DFT results

## WV3Se8 (Cm)
rev-vdW-DF2 results
average bond length from V to its 6 closest atoms: 2.490 Å

## orthorhombic Zr6VNiO2 (No. 38)
r²SCAN results
average bond length from V to its 6 closest atoms: 2.755 Å